First-principles data

With PBE, we obtain for rhombohedral TiHf3C3N (R3m) a mean density of states in a window of roughly ±0.4 eV centred on EF of 0.153 states/eV per atom.
With PBEsol, we obtain for a (1 1 0)-oriented orthorhombic ScTaGa2As2 surface (F222) (4.4 Å thick) a surface formation energy of 1.0 J/m².
Calculations on a 2D sheet of orthorhombic ordered Sn0.5Ge0.5Se (Pmc21) (3-layer slab) with PBE yield a computed smallest valence-to-conduction band gap at the same k-point of 0.646 eV.
With PBEsol, we obtain for a (1 0 0)-oriented monoclinic Co4Pd3 surface (C2/m) (10.4 Å thick) an average nearest-neighbor distance of 2.460 Å, a geometric slab thickness excluding atomic radii of 9.905 Å and a shortest nearest-neighbor distance of 2.372 Å.
Calculations on a (11-20)-oriented rhombohedral AgBiS2 surface (R-3m) (8.0 Å thick) with HSE06@PBE yield an ionisation energy of 5.2 eV.
Calculations on a B substitutional on Si in α-cristobalite SiO2 (B doping level: 25%) with PBE yield a computed max. energy gap near EF of 5.950 eV and a computed occupied-unoccupied gap of 0.000 eV. Experimentally, undoped SiO2 (phase not stated) has a band gap of 8.95 eV.
Calculations on a (0 1 0)-oriented monoclinic ordered PtSe0.5Te1.5 surface (Cm) (4.0 Å thick) with PBEsol yield a workfunction of 4.2 eV.
Calculations on rhombohedral ordered In0.5Ga0.5Se0.5Te0.5 (R3m) with PBEsol yield a computed smallest valence-to-conduction band gap at the same k-point of 0.445 eV.
Calculations on a (0 1 0)-oriented orthorhombic PtGe2 surface (Pnnm) (15.5 Å thick) with r2SCAN (remark: doubtful: it includes the strain energy of another functional's geometry) yield a surface formation energy of 1.2 J/m².
With HSE06@PBE, we obtain for orthorhombic HfSn2GeO8 (Imm2) a computed max. energy gap near EF of 3.502 eV and a computed occupied-unoccupied gap of 3.502 eV.
Calculations on a (0001)-oriented dhcp Co surface (4.0 Å thick) with LDA (remark: doubtful: it includes the strain energy of another functional's geometry) yield a surface formation energy of 2.6 J/m². Measurements on Co (Fm-3m) find a mean surface energy of 2.282 J/m² (high temperature, near melting point).
Calculations on rhombohedral NiHgAl4 (R-3m) with PBEsol yield a lattice constant a of 4.134 Å, a unit cell dimension c of 21.03 Å, a D_calc of 5.878 g/cc, an average nearest-neighbor distance of 2.433 Å and a shortest nearest-neighbor distance of 2.327 Å.